Ta-Nb compound Ta3Nb in Fm-3m / r2SCAN+rVV10 (remark: doubtful: it includes the strain energy of another functional's geometry) / alloy formation energy referenced to the Im-3m phases of tantalum and niobium: 2.690 meV atom⁻¹
Ta-Nb compound TaNb in Pm-3m / DFT (r2SCAN) (remark: doubtful: it includes the strain energy of another functional's geometry) / alloy formation energy referenced to the Im-3m phases of tantalum and niobium: 0.925 meV atom⁻¹